r²SCAN predicts that a lead atom occupying a silver lattice site (Pb(Ag)) (site 2 of 3) in Ag2Cu in P-3m1, No. 164 (on 1 of 24 sublattice sites) has a DOS within ~0.4 eV of EF of 0.276 states/eV per atom.